Simulation summary

Formula, Space group, Case, Method, Result, experiment
PbCl2-type BaBrCl, Pnma, -, r²SCAN+rVV10, bulk modulus B 22 GPa, -
Ru3 Ta1, P-6m2, -, r²SCAN, mean atomic volume 14.6 A^3/atom, -
Ga1 In1 N2, I-42d, -, G0W0 from HSE06 with spin-orbit coupling, "E_inv (G0W0, negative for inverted bands) 1.91 eV; energy margin of the class assignment at the G0W0 level 1.91 eV", -
Ba5 Cl6 O4 Si1, C2/c, -, r²SCAN, shear modulus μ 18 GPa; Young's modulus 46 GPa, -
Ba2 O9 Ta5, P4/mmm, -, the RPA on formation and cohesion (on r²SCAN's orbitals), atomisation energy per atom within the random phase approximation (RPA) 6.91 eV atom⁻¹; RPA energy of formation ΔEf -2.79 eV atom⁻¹, -
Bi4 La1 Th3, Cmmm, -, r²SCAN, heat of formation -0.90 eV atom⁻¹, -
Sc2Sb, P4/nmm, -, r²SCAN, shear modulus μ 47 GPa; Young's modulus 117 GPa, -
C1 F1 Na1 O3 Rb2, C2, -, the RPA on formation and cohesion (on r²SCAN's orbitals), RPA energy of formation ΔEf -2.13 eV atom⁻¹, -
alpha-SrCN2, Pnma, -, AFQMC on cohesion (against r²SCAN), auxiliary-field quantum Monte Carlo correction to the cohesive energy -0.09 eV atom⁻¹, -
rock-salt SrS, Fm-3m, -, r²SCAN, mass per unit volume 3.60 g/cm3; energy relative to competing phases -381 meV per atom; E_coh per atom 4.84 eV atom⁻¹, "density 3.7 g/cm³ (cubic, 288 K), cohesive energy 213.7 kcal/mol, or 4.633 eV per atom (rock salt)"
Ca1 F6 Sr2, I4/mmm, -, r²SCAN, heat of formation -4.23 eV atom⁻¹, -
MnSb2F12, P-1, start: HSE06, G0W0 from HSE06, HSE06+G0W0 band gap 7.07 eV; spin-conserving Eg^dir (G0W0/HSE06) 7.07 eV; energy separation between spin-up and spin-down conduction band minima from one-shot GW on HSE06 0.21 eV; VBM exchange splitting ΔEex (G₀W₀/HSE06) 2.76 eV, -
Fe1 Ga1 Mn1(001) slab, Pnma, -, r²SCAN, workfunction 4.18 eV, -
In1 Re1 Zr2, P4/mmm, -, GGA-PBEsol, mass per unit volume 10.29 g/cm3; energy relative to competing phases 23 meV per atom; electronic DOS g(EF) 0.30 per eV per atom, -
Ti5TaOs4, P4/mmm, (110) surface, r²SCAN, γ_surf 2.88 J m⁻², -
Mo1 W3, Fm-3m, -, r²SCAN, total magnetic moment per atom 0.00 μ_B/atom, -